formula & symmetry & theory & remark & formation energy [eV/atom] \\
\hline
monoclinic Ga$_5$N$_2$Sb$_3$ & Cm & GGA-PBEsol & - & 0.04 \\
Ta5CN4 & R-3m & GGA-PBEsol & - & -1.01 \\
YZrGe & I4/mmm & HSE & doubtful: it includes the strain energy of another functional's geometry & -0.78 \\
monoclinic VNO$_2$F$_6$ & C2/m & rev-vdW-DF2 & - & -1.93 \\